First-principles data

compound & symmetry & functional & ΔH$_{f}$ [eV per atom] \\
\hline
thallium manganese palladium fluoride (Tl$_{2}$MnPdF$_{6}$) & I4/mmm, tetragonal & r2SCAN+U & -2.1 \\
Fe$_{2}$OsC$_{6}$N$_{6}$ & P$\bar{3}$1m, trigonal & r2SCAN meta-GGA & 0.2 \\
sodium molybdenum selenide (NaMoSe$_{2}$) & P$\bar{1}$, triclinic & HSEsol & -0.8 \\
HgCH$_{3}$Cl & P2$_{1}$/m, monoclinic & r2SCAN+D4 & -0.3 \\
AgBF4 & I41/a & DFT (PBE) & -2.3 \\
potassium thallium chromium fluoride (KTlCr$_{2}$F$_{6}$) & I422, tetragonal & r2SCAN+U & -2.6 \\
PdSn$_{3}$ intermetallic & Cmce, orthorhombic & r2SCAN meta-GGA & -0.2 \\
TiCaGeO$_{5}$ & C2/c, monoclinic & r2SCAN meta-GGA & -2.9 \\
sodium bismuth telluride (NaBiTe$_{2}$) & R$\bar{3}$m, rhombohedral & r2SCAN+rVV10 & -0.6 \\
PdAu$_{2}$In$_{3}$ intermetallic & Cmcm, orthorhombic & r2SCAN meta-GGA & -0.3 \\
IrO$_{2}$H & Pnnm, orthorhombic & r2SCAN+rVV10 & -0.8 \\
lithium zirconium chloride (Li$_{2}$ZrCl$_{6}$) & P$\bar{3}$1m, trigonal & r2SCAN meta-GGA & -2.1 \\
thallium platinum selenide (Tl$_{2}$Pt$_{3}$Se$_{4}$) & P2/m, monoclinic & r2SCAN+rVV10 & -0.4 \\
MnAlAs2 & I-42d & r2SCAN meta-GGA & -0.3 \\
lanthanum indium telluride (LaInTe$_{2}$) & R$\bar{3}$m, rhombohedral & HSE06 hybrid DFT & -1.2 \\
Ta$_{6}$AuSn intermetallic & Pm$\bar{3}$, cubic & DFT (PBE) & 0.0 \\
CaGeB$_{3}$ & P2/m, monoclinic & DFT (PBE) & -0.4 \\
VBa$_{2}$SeS$_{4}$ & C2/m, monoclinic & r2SCAN+rVV10 & -1.7 \\
Zr$_{2}$HgO$_{4}$F$_{2}$ & C2/m, monoclinic & r2SCANh & -3.1 \\
NiSeI & P3m1 & r2SCAN+rVV10 & -0.2 \\
radium silver rhenium oxide (Ra$_{2}$AgReO$_{6}$) & Fm$\bar{3}$m, cubic & r2SCAN meta-GGA & -2.2 \\
PtPoO$_{4}$ & P2$_{1}$/c, monoclinic & r2SCAN+rVV10 & -0.9 \\
NaVO2 & Pnma & r2SCAN+U & -2.2 \\
TaVO$_{4}$H & P2$_{1}$, monoclinic & r2SCAN+rVV10 & -2.5 \\